Simulation summary

RPBE run on single Ir adatom on Co(0001) with both in-plane lattice constants reduced by 3% finished: nearest-neighbour distance to Co at the saddle point for the most facile hop = 2.32 Å, z_TS − z_top(clean) for the lowest-barrier hop = 1.88 Å, atoms-in-molecules (AIM) charge at the saddle point of the minimum-barrier hop = -0.43 e, magnitude of the adatom's Hirshfeld spin moment at the transition state of the lowest-barrier hop = 1.44 μ_B